With r2SCAN, we obtain for rocksalt beryllium telluride a crystal density of 5.861 g/cm³, a mean distance to the closest neighbouring atom of 2.685 Å, a cell parameter a of 5.369 Å and a min. NN distance for Be of 2.685 Å. Experiment gives BeTe (zincblende, F-43m) a density of 5.09 g/cm³ (calculated (X-ray) density).
With r2SCAN, we obtain for Rb2K2Sr3CaAs4 [Fmm2] a crystal density of 3.107 g/cm³, a mean distance to the closest neighbouring atom of 3.142 Å, a cell parameter a of 10.78 Å, a b of 10.78 Å, a lattice parameter c of 15.67 Å and an average distance from the As site to the atoms in its nearest-neighbour shell of 3.242 Å.
Calculations on Nb<sub>3</sub>TeSe<sub>8</sub> [No. 12] with r2SCAN+D3(BJ) yield a crystal density of 6.138 g/cm³, a mean distance to the closest neighbouring atom of 2.607 Å, a cell parameter a of 12.13 Å, a b of 7.399 Å, a lattice parameter c of 6.258 Å and an angle β between the conventional lattice vectors a and c of 90.35 degrees.
Calculations on AgHf4N2S [P-6m2] with r2SCAN yield a crystal density of 12.07 g/cm³, a mean distance to the closest neighbouring atom of 2.382 Å, a cell parameter a of 3.270 Å, a lattice parameter c of 13.10 Å and an average Ag-site bond length (6 nearest neighbors) of 2.970 Å.
With r2SCAN, we obtain for Sc6ZnHg2Al3 [Cmmm] a crystal density of 5.672 g/cm³, a mean distance to the closest neighbouring atom of 2.932 Å, a cell parameter a of 4.737 Å, a b of 14.21 Å, a lattice parameter c of 7.108 Å and a mean Zn–neighbor distance (8 nearest neighbors) of 2.963 Å.
Calculations on magnesium sulphate (MgSO<sub>4</sub>) [No. 82] with HSE06 yield a crystal density of 1.881 g/cm³, a mean distance to the closest neighbouring atom of 1.543 Å, a cell parameter a of 5.270 Å, a lattice parameter c of 7.652 Å and an average S-site bond length (4 nearest neighbors) of 1.466 Å. Experimentally, MgSO4 (orthorhombic) has a density of 2.93 g/cm³ (observed density).
Calculations on ZnGaAsS [No. 160] with r2SCAN yield a crystal density of 4.726 g/cm³, a mean distance to the closest neighbouring atom of 2.376 Å, a cell parameter a of 3.922 Å, a lattice parameter c of 19.16 Å and an average Zn-site bond length (4 nearest neighbors) of 2.407 Å.
With PBEsol, we obtain for MnAlPb [No. 107] a crystal density of 8.468 g/cm³, a mean distance to the closest neighbouring atom of 2.718 Å, a cell parameter a of 3.213 Å, a lattice parameter c of 10.98 Å and an average Pb-site bond length (14 nearest neighbors) of 3.182 Å.
With r2SCAN, we obtain for MgGa<sub>2</sub>GeN<sub>4</sub> [No. 6] a crystal density of 5.233 g/cm³, a mean distance to the closest neighbouring atom of 1.895 Å, a cell parameter a of 5.169 Å, a b of 3.176 Å, a lattice parameter c of 5.652 Å and an angle β between the conventional lattice vectors a and c of 90.07 degrees.
With r2SCAN, we obtain for ordered In<sub>0.75</sub>Ga<sub>0.25</sub>As [No. 160] a crystal density of 5.473 g/cm³, a mean distance to the closest neighbouring atom of 2.570 Å, a cell parameter a of 4.243 Å, a lattice parameter c of 41.67 Å and an average As-site bond length (4 nearest neighbors) of 2.601 Å.
Calculations on HgInPTe [No. 160] with r2SCAN yield a crystal density of 6.540 g/cm³, a mean distance to the closest neighbouring atom of 2.602 Å, a cell parameter a of 4.345 Å, a lattice parameter c of 22.08 Å and an average Te-site bond length (4 nearest neighbors) of 2.835 Å.
With r2SCAN, we obtain for Ni<sub>7</sub>Zn [No. 225] a crystal density of 9.204 g/cm³, a mean distance to the closest neighbouring atom of 2.477 Å, a cell parameter a of 7.005 Å and an average Zn-site bond length (12 nearest neighbors) of 2.477 Å.
Calculations on CdInGaTe<sub>2</sub>S<sub>2</sub> [No. 1] with r2SCAN yield a crystal density of 5.001 g/cm³, a mean distance to the closest neighbouring atom of 2.462 Å, a cell parameter a of 5.780 Å, a b of 6.016 Å, a lattice parameter c of 7.058 Å and an average Cd-site bond length (4 nearest neighbors) of 2.701 Å.
Calculations on YNi<sub>3</sub>Ag<sub>2</sub> [No. 191] with r2SCAN yield a crystal density of 8.412 g/cm³, a mean distance to the closest neighbouring atom of 2.620 Å, a cell parameter a of 5.086 Å, a lattice parameter c of 4.237 Å and an average Ag-site bond length (6 nearest neighbors) of 2.577 Å.
With r2SCAN, we obtain for AlHCl [I4/mmm] a crystal density of 1.310 g/cm³, a mean distance to the closest neighbouring atom of 1.857 Å, a cell parameter a of 4.340 Å and an average Al-site bond length (5 nearest neighbors) of 2.993 Å.
With r2SCAN, we obtain for Al<sub>4</sub>N<sub>2</sub>PAs [No. 25] a crystal density of 3.303 g/cm³, a mean distance to the closest neighbouring atom of 2.074 Å, a cell parameter a of 3.496 Å, a b of 7.040 Å, a lattice parameter c of 4.939 Å and a mean Al–neighbor distance (2 nearest neighbors) of 1.992 Å.
With r2SCAN, we obtain for CdGaAsSe [R3m] a crystal density of 5.470 g/cm³, a mean distance to the closest neighbouring atom of 2.503 Å, a cell parameter a of 4.116 Å, a lattice parameter c of 20.86 Å and an average Se-site bond length (4 nearest neighbors) of 2.593 Å.
Calculations on CaTaP<sub>2</sub> [No. 166] with r2SCAN yield a crystal density of 6.110 g/cm³, a mean distance to the closest neighbouring atom of 2.624 Å, a cell parameter a of 3.668 Å, a lattice parameter c of 19.80 Å and an average Ta-site bond length (6 nearest neighbors) of 2.558 Å.
Calculations on PtCu2Sn2 [P-6m2] with r2SCAN yield a crystal density of 10.15 g/cm³, a mean distance to the closest neighbouring atom of 2.561 Å, a cell parameter a of 4.462 Å, a lattice parameter c of 5.308 Å and an average Pt-site bond length (11 nearest neighbors) of 2.786 Å.
Calculations on KRhS<sub>2</sub> [No. 166] with HSE06 yield a crystal density of 3.677 g/cm³, a mean distance to the closest neighbouring atom of 2.522 Å, a cell parameter a of 3.641 Å, a lattice parameter c of 24.33 Å and an average K-site bond length (2 nearest neighbors) of 2.910 Å.
Calculations on Nb<sub>2</sub>CrZn [No. 123] with r2SCAN yield a crystal density of 8.177 g/cm³, a mean distance to the closest neighbouring atom of 2.690 Å, a cell parameter a of 3.152 Å, a lattice parameter c of 6.196 Å and an average Cr-site bond length (14 nearest neighbors) of 2.866 Å.
Calculations on CaLaPdCu [No. 216] with r2SCAN yield a crystal density of 6.257 g/cm³, a mean distance to the closest neighbouring atom of 3.110 Å, a cell parameter a of 7.182 Å and an average Cu-site bond length (8 nearest neighbors) of 3.110 Å.
With PBEsol, we obtain for Na<sub>2</sub>TeCl<sub>2</sub>Br<sub>4</sub> [No. 87] a crystal density of 3.472 g/cm³, a mean distance to the closest neighbouring atom of 2.723 Å, a cell parameter a of 7.496 Å, a lattice parameter c of 9.602 Å and an average Na-site bond length (12 nearest neighbors) of 3.660 Å.
With r2SCAN, we obtain for Sc<sub>2</sub>SnSe<sub>3</sub>S [No. 8] a crystal density of 4.367 g/cm³, a mean distance to the closest neighbouring atom of 2.662 Å, a cell parameter a of 15.43 Å, a b of 3.900 Å, a lattice parameter c of 6.679 Å and an angle β between the conventional lattice vectors a and c of 115.4 degrees.